1. EuCuSF (P4/nmm), -1% uniaxial strain along [001]: TASK net magnetization 1.75 μ_B/atom
2. Ge$_4$RuCo$_4$Ni (P4/mmm): DFT (PBEsol) (remark: doubtful) net magnetization 0.16 μ_B/atom
3. Co$_7$Ga$_3$ (C2/m): GAM net magnetization 0.95 μ_B/atom
4. PuPt$_2$Si$_2$ (P4/nmm), under biaxial strain of +1.5% in the (001) plane: vdW-DF2 (remark: not the ground state) net magnetization 1.06 μ_B/atom
5. V$_4$CdO$_{10}$ (Amm2), uniaxially strained by +1.5% along [001]: DFT (PBEsol) net magnetization 0.13 μ_B/atom
6. Mn$_2$CuCoSe$_4$ (P-42m): LDA+SOC (remark: doubtful) net magnetization 0.74 μ_B/atom
7. Fe$_3$Co$_3$Pt$_2$Ni$_2$ (Pm): optB88-vdW net magnetization 1.51 μ_B/atom
8. MnPdO$_4$ (P2$_1$/c): hybrid DFT (HSE06) net magnetization 0.00 μ_B/atom
9. ordered MnAl$_{0.5}$Ga$_{0.5}$ (P4/mmm): v2-sregTM net magnetization 0.93 μ_B/atom
10. Co$_2$InAg$_3$Au$_4$ (Amm2): hybrid DFT (HSE06) (remark: not the ground state) net magnetization 0.47 μ_B/atom
11. Re$_3$Fe (P6$_3$/mmc): optPBE-vdW (remark: doubtful) net magnetization 0.13 μ_B/atom
12. Fe$_2$RuMn$_3$Ni$_2$ (R3m): DFT (PBEsol) (remark: doubtful) net magnetization 0.46 μ_B/atom